## orthorhombic SnSi₃ in Cmcm, neutral silicon-on-tin antisite defect, cell size N_atoms = 32
r²SCAN results
mean radial displacement of the defect's first coordination shell (positive outward): -0.161 Å
largest displacement of a host atom: 0.174 Å

## rhombohedral KCd₄P₃ in R-3m, neutral phosphorus-on-cadmium antisite defect (3-fold site), 32-atom simulation cell, -3% equibiaxial strain parallel to (0001)
GGA-PBEsol results
mean radial displacement of the defect's first coordination shell (positive outward): -0.149 Å
largest displacement of a host atom: 0.182 Å